Simulation summary

## amorphous InGaZnO4, O atom (bonded to 1 In and 2 Ga; 3.84 Å from the defect) at interstitial H (charge -1; as a hydroxyl; nearest metals Zn at 2.4 Å, Zn at 2.5 Å, Ga at 2.5 Å, Ga at 2.5 Å and In at 2.8 Å)
r2SCAN results
remark: such values missed their lab check; a learned potential made the glass; metals trap two of the electrons, and in HSE06 such forms are almost never as stable as charge +1
¹⁷O QCC (C_Q): 4.46 MHz
EFG tensor asymmetry: 0.45

## amorphous oxide with a metal composition of In:Ga:Zn = 2:1:1, O atom (bonded to 1 In and 2 Ga; 3.37 Å from the defect) at an O vacancy (charge 0; the missing O was bonded to 1 In and 2 Ga; nearest metals Ga at 1.6 Å, Ga at 1.6 Å, In at 2.1 Å, Zn at 3.2 Å and In at 3.2 Å)
r2SCAN results
remark: such values missed their lab check; a learned potential made the glass; the sign means little, as η is near 1
¹⁷O QCC (C_Q): 5.00 MHz
EFG tensor asymmetry: 0.96

## amorphous oxide with a metal composition of In:Ga:Zn = 3:1:1, O atom (bonded to 3 In; 3.81 Å from the defect) at an O vacancy (charge +2; the missing O was bonded to 4 In; nearest metals In at 2.3 Å, In at 2.4 Å, In at 2.5 Å, In at 2.6 Å and In at 3.6 Å)
r2SCAN results
remark: such values missed their lab check; a learned potential made the glass
¹⁷O QCC (C_Q): -4.43 MHz
EFG tensor asymmetry: 0.66

## amorphous ternary oxide containing gallium and zinc in a mole ratio of 1 to 1, O atom (bonded to 1 Ga and 3 Zn; 3.46 Å from the defect) at interstitial H (charge -1; as a hydroxyl; nearest metals Ga at 2.5 Å, Ga at 2.5 Å, Zn at 2.5 Å, Zn at 2.6 Å and Zn at 2.8 Å)
r2SCAN results
remark: such values missed their lab check; a learned potential made the glass; metals trap two of the electrons, and in HSE06 such forms are almost never as stable as charge +1
¹⁷O QCC (C_Q): 2.64 MHz
EFG tensor asymmetry: 0.57